Simulation summary

crystal; space group; functional; result
KCoIrSe3; P21/m; r2SCAN; modulus of the Co atomic spin moment with SO coupling 2.14 μ_B
Pa2Cs3Se5F2; I4/mmm; r²SCAN+rVV10; modulus of the Pa atomic spin moment with SO coupling 0.36 μ_B
CrCuCaTe3; P21/m; r²SCAN+rVV10; modulus of the Cr atomic spin moment with SO coupling 3.20 μ_B
Pt3Co; Pmmm; r2SCAN; "modulus of the Co atomic spin moment with SO coupling 2.26 μ_B; modulus of the Pt atomic spin moment with SO coupling 0.30 μ_B; total spin magnetic moment with spin-orbit coupling 3.00 μB per formula unit"
RuCa2Tl2O6; C2/m; r2SCAN; "modulus of the Ru atomic spin moment with SO coupling 1.21 μ_B; total spin magnetic moment with spin-orbit coupling 1.99 μB per formula unit"
Au3Ce3Sb4; I-43d; r²SCAN+rVV10; "modulus of the Ce atomic spin moment with SO coupling 0.99 μ_B; total spin magnetic moment with spin-orbit coupling 0.99 μB per formula unit"
PdMnSb4; P2/m; r2SCAN; modulus of the Mn atomic spin moment with SO coupling 3.45 μ_B
Y6CoSn2; Imm2; r2SCAN; "modulus of the Co atomic spin moment with SO coupling 1.36 μ_B; total spin magnetic moment with spin-orbit coupling 2.12 μB per formula unit"
PtPdNi2; Pmmm; r2SCAN; "modulus of the Ni atomic spin moment with SO coupling 0.94 μ_B; modulus of the Pd atomic spin moment with SO coupling 0.33 μ_B; modulus of the Pt atomic spin moment with SO coupling 0.41 μ_B; total spin magnetic moment with spin-orbit coupling 2.45 μB per formula unit"
Cr2MoW; P4/mmm; r2SCAN; "modulus of the W atomic spin moment with SO coupling 0.20 μ_B; modulus of the Mo atomic spin moment with SO coupling 0.26 μ_B; modulus of the Cr atomic spin moment with SO coupling 0.42 μ_B; total spin magnetic moment with spin-orbit coupling 0.27 μB per formula unit"
MnLi4I6F; F-43m; r²SCAN+U+rVV10; "modulus of the Mn atomic spin moment with SO coupling 4.38 μ_B; total spin magnetic moment with spin-orbit coupling 4.14 μB per formula unit"
Hf4NiCuSb2; Pm; r2SCAN; modulus of the Ni atomic spin moment with SO coupling 0.18 μ_B
UBaTlBr6; P-31c; r²SCAN+U; "modulus of the U atomic spin moment with SO coupling 2.68 μ_B; total spin magnetic moment with spin-orbit coupling 2.90 μB per formula unit"
OsCu2Cl6; R-3; r²SCAN+rVV10; modulus of the Os atomic spin moment with SO coupling 0.83 μ_B
Au8AgMn2; C2/m; r2SCAN; modulus of the Mn atomic spin moment with SO coupling 4.26 μ_B
Tl3BiPu3Se8; R-3m; r²SCAN+rVV10; modulus of the Pu atomic spin moment with SO coupling 4.43 μ_B
Sn2FeCa2; C2/m; r2SCAN; modulus of the Fe atomic spin moment with SO coupling 2.97 μ_B
ReBr5; P-1; r²SCAN+rVV10; "modulus of the Re atomic spin moment with SO coupling 1.28 μ_B; total spin magnetic moment with spin-orbit coupling 1.94 μB per formula unit"
AmCsPS4; P21/m; r²SCAN+rVV10; "modulus of the Am atomic spin moment with SO coupling 6.29 μ_B; total spin magnetic moment with spin-orbit coupling 6.86 μB per formula unit"
C22H36F8I2N2O2; P-1; r²SCAN+rVV10; "modulus of the O atomic spin moment with SO coupling 0.22 μ_B; modulus of the N atomic spin moment with SO coupling 0.25 μ_B"
NpPbKCl6; P-31c; r²SCAN+U; "modulus of the Np atomic spin moment with SO coupling 3.58 μ_B; total spin magnetic moment with spin-orbit coupling 3.88 μB per formula unit"
IrBiLi2O6; R3; r2SCAN; "modulus of the Ir atomic spin moment with SO coupling 0.76 μ_B; modulus of the O atomic spin moment with SO coupling 0.11 μ_B; total spin magnetic moment with spin-orbit coupling 1.81 μB per formula unit"
RbAg2ReBr8; P-1; r²SCAN+rVV10; modulus of the Re atomic spin moment with SO coupling 1.78 μ_B
LiPuO4; P21/c; r2SCAN; modulus of the Pu atomic spin moment with SO coupling 0.89 μ_B